Calculated properties

At the hybrid DFT (HSE06) level, W_Mo (next to 4 S and 2 Se) in Mo3ReS4Se4 in Imm2, No. 44 (1 in 6) (remark: doubtful: the average over energy may be far from the value at the Fermi level itself, and can even change the other way) shows a density of states within about 0.4 eV of the Fermi energy of 0.178 states/eV per atom.
According to DFT (r2SCAN), Sn3Si2 in Cm, No. 8 has a lattice constant a of 7.443 Å, a b lattice parameter of 21.71 Å and a unit-cell parameter c of 4.307 Å.
At the DFT (r2SCAN) level, the (010) surface of SnSiO4 in Cmmm, No. 65 (6.4 Å film) shows a mean nearest-neighbour distance of 1.841 Å, a slab thickness d between the centres of the outermost atoms of 5.793 Å and a minimum interatomic distance of 1.726 Å.
At the DFT (PBEsol) level, the (010) surface of Zn3SSe2 in Cc (11.8 Å film) shows a specific surface energy of 0.46 J/m2.
According to DFT (PBEsol), Se_Al (4-fold site) in brownmillerite dicalcium aluminate (1 in 8) has a total spin magnetic moment of the cell of 1 μB and a maximum site-projected spin moment of 0.218 μB.
At the rVV10 level, WMoS2Se2 in C2/m, No. 12 (remark: without LO-TO splitting) shows a highest phonon wavenumber at q = 0 (without LO–TO splitting) of 412 cm^-1.
According to DFT (r2SCAN), Hg substituting for Au (next to 2 Au, 3 In and 4 Sb) in Au4In3Sb in Pmm2 (6.25% Hg) has a lattice constant a of 3.941 Å, a b lattice parameter of 4.136 Å, a unit-cell parameter c of 10.71 Å, a ⟨d⟩ from the doped site to its 9 NNs of 3.084 Å and a relative change in volume per atom of 1.414 %.
According to vdW-DF-cx, the (101) surface of CaCo2As2 in I4/mmm, No. 139 (11.0 Å film) has a density of states within about 0.2 eV of the Fermi energy of 0.705 states/eV per atom, a near-EF spin polarization of 7.14 % and a maximum site-projected spin moment of 0.175 μB.
At the MACE-MPA-0 (machine-learned potential) level, La3YSi4 in Amm2 shows a bulk modulus of 64 GPa.
According to DFT (PBEsol), the (001) surface of VAlF5 in Immm, No. 71 (3.8 Å film) (remark: doubtful: the cell isn't fully relaxed) has a specific surface energy of 1.15 J/m2.
According to DFT (r2SCAN), the (10-10) surface of V5Cr in P63/mmc, No. 194 (8.5 Å film) has a mean nearest-neighbour distance of 2.434 Å, a slab thickness d between the centres of the outermost atoms of 7.317 Å and a minimum interatomic distance of 2.261 Å.
At the PET-OMat-S (machine-learned potential) level, V_Te^0 (site 2 of 2) in Ge4SeTe3 in Cm, No. 8 (24-atom cell, from the pure elements) shows an energy of formation of 1.86 eV.
At the HISS level, a film with its surfaces parallel to the (0001) planes of Ag4Cu (about 11 Å thick ({111} on the underlying cubic axes), with Pd for the outermost Ag) shows a calculated band-gap energy of 0.00 eV.
At the hybrid DFT (HSE06) level, In2Al2PAs3 in P3m1, No. 156 shows a calculated lowest direct band-gap energy E_dir of 1.374 eV.
At the hybrid DFT (HSE06) level, a neutral Te vacancy (next to 2 Cr, 1 In and 1 V) in InCr3VTe8 in R3m (26-atom cell) shows a total spin magnetic moment of the cell of 20.24 μB and a maximum site-projected spin moment of 3.513 μB.
According to DFT (PBEsol), Mg2Zn2Al in P4/mbm, No. 127 (remark: without LO-TO splitting) has a highest phonon wavenumber at q = 0 (without LO–TO splitting) of 282 cm^-1.
According to rVV10, V_Te^0 (site 1 of 3) in In2Ga2SeTe3 in P3m1, No. 156 (32-atom cell, from the pure elements) has an energy of formation of 1.64 eV.
At the DFT (LDA) level, the (001) surface of scheelite-type barium molybdate (12.6 Å film) (remark: doubtful: it includes the strain energy of another functional's geometry) shows a specific surface energy of 0.58 J/m2.
According to CAM-B3LYP, Pd_Y in beta-yttrium disilicate (1 in 6) (remark: doubtful) has a calculated widest band gap in the vicinity of the Fermi level of 5.697 eV.
At the HSE12 level, the (100) surface of Ra2MgF6 in I4/mmm, No. 139 (8.2 Å film) shows a calculated band-gap energy of 7.78 eV.
According to DFT (r2SCAN), Cu5Pd3Sn3 in Cm has a volume per atom of 15.1 Å³ per atom.
At the HISS level, Ga8P3As5 in P2, No. 3 shows a calculated widest band gap in the vicinity of the Fermi level of 2.294 eV and a calculated energy separation between the highest filled and lowest empty states of 2.294 eV.
At the BEEF-vdW level, the (100) surface of Y3CuO in Cmcm, No. 63 (7.1 Å film) shows a density of states within about 0.4 eV of the Fermi energy of 0.903 states/eV per atom.
At the v2-sregTM level, La3Ir2PtSn3 in P-62m, No. 189 shows a density of states within about 0.2 eV of the Fermi energy of 0.512 states/eV per atom.